Calculated properties

[r2SCAN] Ga1 P1, As atom occupying a Ga lattice site, charge-neutral: displacement of As from the lattice site = 0.00 Å